Q: What does DD-r2SCAN give for B at the Si position next to Mg at the Si position in 4H-silicon carbide (on the quasi-cubic site of Si and the quasi-cubic site of Si, net spin 1 μB at charge -2 and 0 μB at charge -3, in a metastable form at charge -3) (remark: the pair isn't bound at some charges; such values missed their lab check)?
A: The Franck–Condon shift d_FC in charge state -2, from the geometry of charge state -3 is 0.43 eV, the Huang–Rhys factor for lattice relaxation after the charge-state change -3 → -2, evaluated in charge state -2 is 5.5, the 1D effective phonon energy ħΩ, charge -2, -2/-3 CCD is 70 meV, the Franck–Condon shift d_FC in charge state -3, from the geometry of charge state -2 is 0.46 eV, the Huang–Rhys factor for lattice relaxation after the charge-state change -2 → -3, evaluated in charge state -3 is 5.6 and the 1D effective phonon energy ħΩ, charge -3, -2/-3 CCD is 76 meV.

Task: estimate the PBE0-D3(BJ) on r2SCAN+rVV10 geometries result for the reaction Si-O + HF → Si-F + H-O of one molecule with one Si-O bond in amorphous Y2Si2O7 network (at one 1.57 Å bond picked for a low transition state, with the attacked Si bonded to 4 O, and the leaving O to 1 Si and 2 Y at angles of 125° and 140° to the bond) (remark: the same calculation in r2SCAN+rVV10 missed its lab check on reaction energies; a learned potential made the glass; other bonds change too; the search is unsure in glasses with a metal; the attacked bond doesn't fully break).
Answer: E(product) − E(empty glass) − E(free molecule) -0.41 eV

Task: estimate the LAK on r2SCAN geometries result for an O atom (bonded to 1 In and 2 Ga; 2.78 Å from the defect) at interstitial H (charge +1; as a hydroxyl; nearest metals Ga at 2.4 Å, Ga at 2.5 Å, Ga at 2.6 Å, In at 2.8 Å and Zn at 2.8 Å) in amorphous indium gallium zinc oxide with an atomic ratio of In:Ga:Zn = 2:3:1 (remark: such values missed their lab check; a learned potential made the glass).
Answer: electric quadrupole coupling constant C_Q of the O-17 nucleus 4.28 MHz

Task: estimate the r2SCAN result for a Ga atom (bonded to 4 O; 3.44 Å from the defect) at an O vacancy with one H 3.6 Å away (charge -1; as H on metal; the missing O was bonded to 2 Ga and 1 Zn; the metals nearest to the vacant site are Ga at 1.5 Å, Ga at 1.6 Å, Zn at 2.1 Å, Ga at 3.2 Å and Ga at 3.2 Å) in gallium zinc oxide (amorphous, 2 Ga per 1 Zn) (remark: such values missed their lab check; a learned potential made the glass; metals trap two of the electrons; includes a lasting rearrangement of the glass).
Answer: ⁷¹Ga NMR quadrupolar coupling parameter C_Q -17.8 MHz and EFG asymmetry parameter η 0.22

Task: estimate the r2SCAN ΔSCF on HSE06 geometries result for an N atom (bonded to 1 Si at 1.78 Å and 3 Ga at 2.00 to 2.01 Å; bonded to the added Si; 1.5 Å into the GaN from the interface at the Ga face (0001) of GaN) at a Ga dangling bond (backed by three N) with Si in place of the Ga (charge +1; spin moment 1 μB; 1.0 Å into the GaN from the interface at the Ga face (0001) of GaN) in a stack of Al2SiO5-covered GaN(0001) (remark: atoms' shifts narrowly missed their lab check; one small model of the interface; the mean of any spin-split line).
Answer: N 1s core-level shift relative to the same atom in the defect-free structure 1.00 eV

Q: What does G0W0@ωB97X-D3(BJ)//ωB97X-D3(BJ) give for gaseous Y(NMe2)2(OH) (name: bis(dimethylamido)(hydroxo)yttrium) (remark: not checked against measurements)?
A: The ionisation energy of occupied level 13, counted from the highest, degenerate levels grouped is 19.4 eV, the ionisation energy of occupied level 14, counted from the highest, degenerate levels grouped is 22.4 eV, the ionisation energy of occupied level 15, counted from the highest, degenerate levels grouped is 26.5 eV, the ionisation energy of occupied level 16, counted from the highest, degenerate levels grouped is 28.3 eV, the ionisation energy of occupied level 17, counted from the highest, degenerate levels grouped is 31.5 eV and the ionisation energy of occupied level 18, counted from the highest, degenerate levels grouped is 32.0 eV.

Q: What does PBEsol give for perovskite SrHfO3 with 2 Gd for Sr and 1 Sr vacancy in 8 formula units (lowest arrangement found, stress-free, space group Pm, pseudocubic axes a ≤ b ≤ c, single domain at 0 K and fixed strain) (remark: not checked against measurements)?
A: The ΔD/(ε_0 ΔE) along a between E = ±1 MV/cm is 27.5, the induced dipole moment per unit volume along a at 1 MV/cm (stiffer bias polarity) is 2.34 μC/cm², the energy storage density at 1 MV/cm along the a axis, in the stiffer sense is 1.16 J/cm³, the change in a-axis polarization from 0 to 1 MV/cm for the field polarity with the larger response is 2.36 μC/cm² and the dielectric energy density under 1 MV/cm applied in the more polarizable sense along a is 1.18 J/cm³.

Task: estimate the HSE06 on r2SCAN geometries result for an O atom (bonded to 2 In and 1 Zn; to 3 In and 1 Zn without the defect; 3.31 Å from the defect) at an O vacancy (charge +2; the missing O was bonded to 2 In and 1 Zn; nearest metals In at 2.4 Å, Zn at 2.5 Å, In at 2.6 Å, In at 3.3 Å and In at 3.6 Å) in amorphous indium gallium zinc oxide with an atomic ratio of In:Ga:Zn = 10:1:1 (remark: such values missed their lab check; a learned potential made the glass; the structure isn't a minimum in HSE06; includes a lasting rearrangement of the glass).
Answer: electric quadrupole coupling constant C_Q of the O-17 nucleus 5.95 MHz

Task: estimate the HSE06 ΔSCF on r2SCAN geometries result for a Ga atom (neighbours O at 1.80, 1.84, 1.88 and 1.90 Å; nearest metal Zn at 3.11 Å) in gallium zinc oxide (amorphous, 1 Ga per 2 Zn) (defect-free, quenched sample 5) (remark: not checked against measurements; a learned potential made the glass).
Answer: Ga 2p core-level binding energy shift relative to the Ga average in the defect-free film -0.20 eV

Task: estimate the HSE06 on r2SCAN geometries result for an O atom (bonded to 3 In; 2.93 Å from the defect) at an O vacancy holding one H (charge +1; as H on metal; the missing O was bonded to 1 In and 2 Zn; nearest metals Zn at 1.9 Å, Zn at 2.0 Å, In at 2.3 Å, Zn at 2.8 Å and Zn at 3.1 Å) in amorphous In-Ga-Zn oxide (In:Ga:Zn = 5:1:6) (remark: such values missed their lab check; a learned potential made the glass; includes a lasting rearrangement of the glass).
Answer: electric quadrupole coupling constant C_Q of the O-17 nucleus 5.83 MHz

Task: estimate the rev-vdW-DF2 result for the band of the Ga-O stretch of O bonded to Ga and Si (mixed with the antisymmetric Si-O stretch of O bonded to Ga and Si; the higher in wavenumber of 2 such; one mode per cell) at the reacting site after the step O-H* + O-SiMe2(NMe2)* → (O)2SiMe2* + HNMe2 (earlier: SiMe2(NMe2)2 binds at O-H and loses NMe2 as HNMe2) on amorphous InGaZnO4 surface carrying 6.9 × 10¹⁴ OH/cm² (1.2 nm² cell) (remark: such values missed their lab check in r2SCAN+rVV10; one small patch, and a learned potential made the glass; the product may have lower forms).
Answer: harmonic vibrational frequency 548 cm-1

Q: What does r2SCAN-D4//ωB97X-D3(BJ) give for the gas-phase reaction MoH2Cp2 + SiH(NH2)3 → MoH3Cp + Si(NH2)3(cyclo[CHCHCHCHCH]) (second reactant: a molecular model of a hydride on nitride; surface modeled: silicon nitride) (remark: not checked against measurements; the saddle lies below the separated products; another of the model's groups binds in the highest saddle, which may lie too low)?
A: The activation enthalpy ΔH‡ at 298 K for the triplet pathway from isolated reactants is 239.2 kJ/mol.